r²SCAN run on monoclinic GaNi₈Si₂ (C2/m, no. 12) finished: bulk modulus B = 193 GPa
r²SCAN run on monoclinic AuPtSr₅ (P2₁/m, no. 11) finished: ħω_p = 1.94 eV, rms band velocity at the Fermi level = 2.76 ×10⁵ m/s, product of resistivity and mean free path = 39.0 ×10⁻¹⁶ Ω m², smallest intraband plasma frequency = 1.68 eV, maximum plasma energy ħω_p = 2.15 eV, resistivity–mean free path product along the best axis = 32.5 ×10⁻¹⁶ Ω m²
r²SCAN run on orthorhombic CePtSn (Pnma, no. 62) finished: mean Ce Bader volume = 21.0 Å³, mean Pt Bader volume = 26.9 Å³, mean Sn Bader volume = 22.2 Å³
r²SCAN+rVV10 run on orthorhombic Br₃EuIn (Cmcm, no. 63) finished: distance between the nearest europium and bromine atoms = 2.98 angstrom, distance between the nearest indium and bromine atoms = 3.20 angstrom
r²SCAN run on hexagonal InNbS₂ (P6̄m2, no. 187) finished: resistivity × MFP, worst axis = 45.2 ×10⁻¹⁶ Ω m²
r²SCAN run on orthorhombic B₂RuTb (Pnma, no. 62) finished: electronic density of states at the Fermi level N(E_F) = 0.65 per eV per atom
r²SCAN run on monoclinic Bi₄IrPd₂ (C2/m, no. 12) finished: interband contribution to ε_2 at 0.5 eV = 66, interband contribution to ε_2 at 0.75 eV = 73, interband contribution to ε_2 at 1 eV = 52, interband contribution to ε_2 at 1.25 eV = 39, interband contribution to ε_2 at 1.5 eV = 29, interband contribution to ε_2 at 2 eV = 22
r²SCAN+SOC run on triclinic Cl₁₀NbP (P1̄, no. 2) finished: valence-band spin splitting = 0.00 meV, linear spin-splitting coefficient for holes = 0.00 eV Å, magnitude of the conduction-band spin splitting = 0.00 meV, CB spin-splitting coefficient α = 0.00 eV Å
r²SCAN+U+rVV10 run on triclinic Cl₈Cu₂OsTl (P1̄, no. 2) finished: enthalpy of formation = -0.75 eV per atom
r²SCAN shifted to the HSE06 gap run on monoclinic Cr₄GdO₁₆Rb₅ (P2/m, no. 10) finished: photon energy at which the direct absorption coefficient reaches 1 μm⁻¹ = 4.03 eV, theoretical optical absorption onset relative to E_g = 0.16 eV, photon energy at which the direct absorption coefficient reaches 10 μm⁻¹ = 4.57 eV, direct optical absorption coefficient α at λ = 589 nm = 0.00 per μm, ideal PCE at 0.5 μm absorber thickness (direct transitions only) = 0.0 %
r²SCAN+rVV10 shifted to the HSE06 gap run on hexagonal Rb₃P (rubidium phosphide) (P6₃/mmc, no. 194) finished: static refractive index n(0) = 2.56, electronic dielectric constant = 6.55, index of refraction n for 589 nm light = 2.12, Δn (long-wavelength limit) = 0.188, birefringence (λ = 589 nm) = 1.135, photon energy at which the direct absorption coefficient reaches 1 μm⁻¹ = 0.73 eV
r²SCAN run on orthorhombic AlGe₃La₂ (Imm2, no. 44) finished: distance between the nearest aluminum and germanium atoms = 2.44 angstrom, first-neighbor distance r(Ge–Ge) = 2.46 angstrom, distance between the nearest lanthanum and germanium atoms = 3.20 angstrom
HSE06 run on triclinic C₁₆H₂₂Cl₂N₂O₆PdS₂ (P1̄, no. 2) finished: theoretical bandgap = 3.74 eV
r²SCAN run on Gd3YV4O16 (C222) finished: theoretical bandgap = 3.35 eV
r²SCAN+rVV10 run on orthorhombic Bi₄Hf₃Ti (Pmmn, no. 59) finished: electronic density of states at the Fermi level N(E_F) = 0.62 per eV per atom
r²SCAN run on tetragonal GaGe₄Pt₃Y₂ (P4̄m2, no. 115) finished: DOS at E_F with SOC = 0.24 per eV per atom